single-silanol-terminated (101) surface of α-cristobalite SiO₂ with a hydroxyl density of 4.9 nm⁻², etch step (*O)3Si(CF3) + H2O(g) → (*O)2Si(CF3)(OH) + *OH (H2O breaking the Si-O back bond), 1.63 nm² supercell
functional: r²SCAN+rVV10
remark: this method missed its lab check on barriers; a higher saddle may lie on the way
activation barrier relative to the adsorbed reactants: 1.42 eV
ΔE‡ measured from the separated reactants: 0.82 eV
E_a (reverse): 0.91 eV

gas-phase dissociative ionization e⁻ + MoCp2(OH)2 → MoCp(OH)2 + Cp⁺ + 2 e⁻
functional: B2GP-PLYP-D3(BJ)//ωB97X-D3(BJ)
remark: not checked against measurements; a ground state's spin is unsure
thermochemical onset at 0 K: 11.03 eV

gaseous SiCl2(PH3)⁻, doublet, in loosely held pieces, anion of: dichloro(phosphine)silicon
functional: ωB97X-D3(BJ)
zero-point energy: 0.762 eV
lowest normal-mode frequency (harmonic): 43 cm⁻¹
highest harmonic frequency ω_max: 2490 cm⁻¹

F-exchanged Si(100)-(2×1):H (one H per dimer atom) with 3.4 H per nm² converted to F, surface unit cell of 1.18 nm²
functional: r²SCAN+rVV10
mean atoms-in-molecules (AIM) charge by Bader partitioning for added F with Si coordination number 1: -0.88 e
average F–Si distance for added F with 1 bonded Si neighbours: 1.609 Å

gas-phase dissociative electron attachment e⁻ + Mo(CO)2(PMe3) → Mo(CO)(PMe3)⁻ + CO
functional: B2GP-PLYP-D3(BJ)//ωB97X-D3(BJ)
remark: not checked against measurements; a ground state's spin is unsure
thermochemical onset at 0 K: 2.32 eV

amorphous HfO2 with 6.7 OH per nm², full inhibitor layer of diethyl sulfide (bound by Et2S → Et2S*), 1.19 nm² cell, 2.5 molecules per nm²
functional: r²SCAN+rVV10
remark: one patch of a glass that a learned potential made; this layer may not form
highest occupied level of the slab relative to vacuum: -4.73 eV
lowest unoccupied state of the slab, referenced to vacuum: -0.57 eV

RP Ba₃Zr₂O₇, I4/mmm space group, no applied stress, a ≤ b in the frame of the ideal RP cell
functional: r²SCAN+rVV10
remark: this method missed its lab check; functionals give different space groups
a-axis soft-mode frequency: 112 cm⁻¹
polar soft-mode frequency ω_SM along b: 112 cm⁻¹
soft-mode frequency along the c axis: 145 cm⁻¹
relative weight of the soft mode in the phonon part of the permittivity (E ∥ a): 0.30
proportion of the ionic dielectric response along b arising from the soft phonon: 0.30
soft-mode fraction of the ionic dielectric tensor component ε_ion,cc: 0.38

clean Mo(110) surface, GaCl3 adsorbed on a full inhibitor layer of aniline (bound by aniline → C6H6N* + ½ H2; 2.6 per nm²), less one molecule per cell,, 1.54 nm² surface unit cell
functional: optB88-vdW//r²SCAN+rVV10
remark: not checked against measurements
molecular adsorption energy, E(surface + molecule) − E(surface) − E(molecule): -1.69 eV